First-principles data

With r2SCAN meta-GGA, we obtain for a cubic perovskite MoSrO3(221) slab a surface energy of 1.6 J/m^2.